Calculated properties

According to PET-OMat-S (machine-learned potential), Sc2AsN [P4/mmm] has a compression modulus of 108 GPa.
According to DFT-HSE06, OsY [P63/mmc] has a compression modulus of 125 GPa.
At the DFT-HSE06 level, ZnAuNd2Si2 [P-6m2] (at 6 GPa) (remark: doubtful: the run may have ended in a false, metastable or unconverged electronic or spin state) shows a total magnetic moment per atom of 1.22 μB/atom.
According to MN12-SX, Sr4Sb2O [I4mm] has a computed band-gap energy of 1.65 eV.
According to DFT-r2SCAN, Ga5N2AsSb2 [Cm] has a DOS near E_F (about ±0.2 eV) of 0.080 states/eV per atom.
At the DFT-PBEsol level, KRhTe2 [R-3m] shows a compression modulus of 45 GPa.
At the MACE-MPA-0 (machine-learned potential) level, Ta2NbWRu2 [Cmmm] (at 20 GPa) shows a lowest q = 0 optical phonon frequency ν_opt (minus sign if imaginary) of 108.0 cm-1.
At the rigid-ion Morse (force field) level, ordered Ba0.5Sr0.5O [Pmma] (1 + 1 superlattice) shows a volume per atom of 19.1 Å^3/atom.
According to PET-OMat-S+D3(BJ) (machine-learned potential), Lu4N2O3 [C2/m] has an arithmetic mean of the Voigt and Reuss shear moduli of 68.85 GPa, a VRH Young's modulus of 176.2 GPa, a Poisson's ratio ν_H in the Hill approximation of 0.279, a v_L (polycrystal) of 4.739 km s⁻¹, a transverse wave speed c_T in a polycrystalline solid of 2.622 km s⁻¹ and a Debye temperature from elastic constants of 358.4 K.
According to DFT-HSE06, LiTaN2 [I-42d] has a Debye temperature from elastic constants of 366.4 K.
At the rVV10 level, Sc2GeSe4 [R-3m] (remark: without LO-TO splitting) shows a highest optical phonon frequency at Γ of 264 cm-1.
At the PBEsol+U+SOC level, SnPdY [P-62m] (on the lattice of LaPdSn) shows a DOS near E_F (about ±0.2 eV) of 0.434 states/eV per atom.
According to PET-MAD-S 1.6 (machine-learned potential), AlMoW4 [P4/mmm] has a volume per atom of 15.6 Å^3/atom.
At the rVV10 level, Bi2As2STe5 [R3m] (remark: without LO-TO splitting) shows a highest optical phonon frequency at Γ of 203 cm-1.
At the DFT (LDA) level, BaZn [Cmcm] shows a volume per atom of 30.1 Å^3/atom.
According to optB86b-vdW, NiBaBr6 [R-3m] has a DOS near E_F (about ±0.2 eV) of 0.406 states/eV per atom.
According to r²SCAN+D3(BJ)-ATM, Cu2Rb2SSe [Amm2] (remark: doubtful) has a hole conductivity effective mass (directional harmonic mean) of 0.618 m_e.
At the DFT-PBEsol level, Li2CdSiS2Te2 [Fmm2] shows a Debye temperature from elastic constants of 215.7 K.
According to DFT-PBEsol, Zn2SrF6 [P-31m] (-2% uniaxial strain along [1-100]) has a volume per atom of 14.0 Å^3/atom.
According to DFT-r2SCAN, TaTi3N [Pm-3m] (on the lattice of Hf3TaN) has an average nearest-neighbor distance ⟨d_NN⟩ of 2.399 Å and an average of the 2 shortest interatomic distances from the Ti site of 2.216 Å.
At the DFT-r2SCAN level, Sn2CuNiCo [P3m1] (+2% biaxial strain in the (11-20) plane, other dimensions held) shows an average nearest-neighbor distance ⟨d_NN⟩ of 2.547 Å, a shortest center-to-vertex distance in the Cu coordination polyhedron of 2.610 Å and a maximum distance from Cu to its first-shell neighbors of 2.970 Å.
At the BEEF-vdW level, ZnCaBaCs2Se4 [Cm] (+2% biaxial strain in the (010) plane) shows an energy relative to the unstrained structure of 2.621 meV/atom and a half-trace of the in-plane stress tensor (compression negative) of 0.558 GPa.
According to DFT-PBEsol, Si7C [Amm2] has a volume per atom of 17.3 Å^3/atom.
According to WC, AlAg2 [Cm] (remark: doubtful: it includes the strain energy of another functional's geometry) has a heat of formation of -0.10 eV/atom.
According to PET-MAD-S 1.6 (machine-learned potential), Ag2Ba2SeTeF2 [P4mm] (+1.5% biaxial strain in the (100) plane) (remark: without LO-TO splitting) has a highest optical phonon frequency at Γ of 250 cm-1.
According to v2-sregTM, V2Zn5Pt [C222] has a DOS near E_F (about ±0.2 eV) of 0.630 states/eV per atom, a spin polarization near the Fermi level of 32.87 % and a largest atomic spin magnetic moment of 1.459 μ_B.
According to HISS, Zn2Be4S3Se3 [P3m1] has a computed E_g^dir of 4.150 eV and a hole conductivity effective mass (directional harmonic mean) of 0.460 m_e.
According to DFT (LDA), MgBaAsBr [P4/nmm] (+2% biaxial strain in the (110) plane) has a lowest q = 0 optical phonon frequency ν_opt (minus sign if imaginary) of 39.30 cm-1.
According to evGW0@r²SCAN, chalcopyrite SnZnN2 (at 5 GPa) has a computed E_g^dir of 1.095 eV.
According to PET-MAD-S 1.6 (machine-learned potential), VMgGe [P4/nmm] has a second-order elastic constant C44 of 64.65 GPa, a Poisson's ratio ν_H in the Hill approximation of 0.281, a v_L (polycrystal) of 5.637 km s⁻¹, a transverse wave speed c_T in a polycrystalline solid of 3.108 km s⁻¹ and a Debye temperature from elastic constants of 402.4 K.
According to PET-MAD-S 1.6 (machine-learned potential), AuZnRhSc [Pmmm] has a lowest q = 0 optical phonon frequency ν_opt (minus sign if imaginary) of 97.29 cm-1.
At the DFT-PBEsol level, AgBTe2 [Cc] (at 4 GPa) shows a lattice parameter a of 4.377 Å, a unit-cell parameter b of 14.16 Å, a cell length c of 5.970 Å, a D_calc of 7.095 g/cc, an average nearest-neighbor distance ⟨d_NN⟩ of 2.206 Å and a mean distance between the Te site and its first-shell neighbors of 2.174 Å.